When Mg2Zn2S3Se (space group No. 38) (ε_biax = +2% in the (100) plane) is calculated with PET-OMat-S+D3(BJ) (machine-learned potential), the E(ε) − E(0) is 6.225 meV atom⁻¹ and the ⟨σ_∥⟩ (tension positive) is 2.273 GPa.

We ran PET-OMat-S (machine-learned potential) on MgCdZn2O4 (space group No. 38) (uniaxially strained by -0.8% along [010]) and found that its E(ε) − E(0) is 0.258 meV atom⁻¹ and its uniaxial stress σ (positive in tension) is -0.739 GPa.

When Sn2GeSe6 (space group No. 162) (ε_biax = +2.4% in the (0001) plane) is calculated with rev-vdW-DF2, the E(ε) − E(0) is 9.159 meV atom⁻¹ and the ⟨σ_∥⟩ (tension positive) is 2.254 GPa.

When InGaPSb (space group No. 25) (ε_biax = +2.4% in the (100) plane) is calculated with DFT (PBE), the E(ε) − E(0) is 10.82 meV atom⁻¹ and the ⟨σ_∥⟩ (tension positive) is 2.532 GPa.

We ran PET-OMAD-S (machine-learned potential) on In2AsP (space group P-4m2) (+2.4% biaxial strain in the (001) plane, other dimensions held) and found that its E(ε) − E(0) is 11.81 meV atom⁻¹ and its ⟨σ_∥⟩ (tension positive) is 2.795 GPa.

When Sr2ScTaO6 (space group No. 15) ((001) in-plane biaxial strain of +1.5%, no out-of-plane cell relaxation) is calculated with r2SCAN+D3(BJ), the E(ε) − E(0) is 6.997 meV atom⁻¹ and the ⟨σ_∥⟩ (tension positive) is 5.654 GPa.

We ran PBE+D3(BJ) on AlCl3 (space group C2/m) (-2.25% biaxial strain in the (001) plane) and found that its E(ε) − E(0) is 7.414 meV atom⁻¹ and its ⟨σ_∥⟩ (tension positive) is -2.371 GPa.

When Sr2MnFeO6 (space group No. 123) (ε_biax = -1.6% in the (100) plane) is calculated with MACE-MPA-0 (machine-learned potential), the E(ε) − E(0) is 5.357 meV atom⁻¹ and the ⟨σ_∥⟩ (tension positive) is -4.599 GPa.

When HfZrTiN3 (space group No. 156) ((0001) in-plane biaxial strain of +2.4%, no out-of-plane cell relaxation) is calculated with PET-MAD-S 1.6 (machine-learned potential), the E(ε) − E(0) is 18.95 meV atom⁻¹ and the ⟨σ_∥⟩ (tension positive) is 10.77 GPa.

When Sr2ZrNbO6 (space group No. 87) (ε_biax = -2.4% in the (100) plane) is calculated with CHGNet 0.3.0 (machine-learned potential), the E(ε) − E(0) is 9.401 meV atom⁻¹ and the ⟨σ_∥⟩ (tension positive) is -4.627 GPa.

We ran MACE-MPA-0 (machine-learned potential) on Hf4ZrN5 (space group R-3m) (+1% uniaxial strain along [11-20]) and found that its E(ε) − E(0) is 1.097 meV atom⁻¹ and its uniaxial stress σ (positive in tension) is 2.991 GPa.

When SnSi4Ge5 (space group No. 119) (ε_biax = +3% in the (001) plane) is calculated with PET-OMAD-S (machine-learned potential), the E(ε) − E(0) is 12.58 meV atom⁻¹ and the ⟨σ_∥⟩ (tension positive) is 2.826 GPa.

When CaCdSn2 (space group No. 123) ((001) in-plane biaxial strain of +2.4%, no out-of-plane cell relaxation) is calculated with PET-OMat-S (machine-learned potential), the E(ε) − E(0) is 9.051 meV atom⁻¹ and the ⟨σ_∥⟩ (tension positive) is 2.137 GPa.

When Co4GeSi3 (space group R3) (+1% uniaxial strain along [11-20]) is calculated with DFT-LDA, the E(ε) − E(0) is 0.990 meV atom⁻¹ and the uniaxial stress σ (positive in tension) is 2.973 GPa.

When ideal β-cristobalite GeO2 (space group No. 227) ((110) in-plane biaxial strain of +2%, no out-of-plane cell relaxation) is calculated with DFT (PBEsol) (remark: doubtful), the E(ε) − E(0) is 13.26 meV atom⁻¹.

We ran MACE-MPA-0 (machine-learned potential) on FeNiB2 (space group Amm2) (-2.4% biaxial strain in the (001) plane) and found that its E(ε) − E(0) is 11.56 meV atom⁻¹ and its ⟨σ_∥⟩ (tension positive) is -10.27 GPa.

When TiSnS3Se (space group No. 156) (ε_biax = -4.5% in the (0001) plane) is calculated with PBE+D3(BJ), the E(ε) − E(0) is 48.40 meV atom⁻¹ and the ⟨σ_∥⟩ (tension positive) is -8.543 GPa.

When Nowotny–Juza LiZnP (uniaxially strained by -0.5% along [001]) is calculated with DFT-LDA, the E(ε) − E(0) is 0.142 meV atom⁻¹ and the uniaxial stress σ (positive in tension) is -0.601 GPa.

When SnSi7C8 (space group No. 156) (+2.25% [11-20]/[0001] shear strain) is calculated with MACE-MPA-0 (machine-learned potential), the E(ε) − E(0) is 2.021 meV atom⁻¹ and the shear stress component is 2.562 GPa.

When CdZnGa4O8 (space group No. 216) (uniaxially strained by +3% along [001]) is calculated with GFN1-xTB (tight binding), the E(ε) − E(0) is 1.718 meV atom⁻¹ and the uniaxial stress σ (positive in tension) is 1.576 GPa.

When CdZnNbVO7 (space group No. 1) (ε_biax = -2% in the (001) plane) is calculated with CHGNet 0.3.0 (machine-learned potential), the E(ε) − E(0) is 4.023 meV atom⁻¹ and the ⟨σ_∥⟩ (tension positive) is -2.140 GPa.

We ran SevenNet-l3i5 (machine-learned potential) on Ruddlesden–Popper Li2SrNb2O7 (space group No. 139) (under uniaxial strain of +1.5% in the [001] direction, other dimensions fixed) and found that its E(ε) − E(0) is 0.803 meV atom⁻¹ and its uniaxial stress σ (positive in tension) is 1.387 GPa.

When MgZn2O3 (space group No. 44) (+3.6% [001]/[100] shear strain) is calculated with DFT (PBEsol), the E(ε) − E(0) is 3.099 meV atom⁻¹ and the shear stress component is 2.352 GPa.

When Mo4SSe6Te (space group Pm) (+4.5% uniaxial strain along [010]) is calculated with GFN1-xTB (tight binding) (remark: doubtful: it relaxed to a cell whose proportions differ from the given one's by over 8%), the E(ε) − E(0) is 13.41 meV atom⁻¹ and the uniaxial stress σ (positive in tension) is 4.571 GPa.